Calculated properties

Formula & Case & Method & Remark & Distance from Zr to its nearest bonded O neighbour [Å] & Longest Zr–O bond [Å] & r(Zr_surf–O_ads) [Å] \\
\hline
clean monoclinic ZrO2(-111) slab & surface Zr atom (bonded to 6 O, and to O of the adsorbate; 1.4 Å below the adsorbate-free surface's top heavy atom) beside reacted SiMe3(OMe) (split into C3H9Si (on O) and CH3O (on Zr)), θ = 0.75 nm⁻² & r²SCAN+rVV10 & other products may be lower & 2.04 & 2.28 & 2.14 \\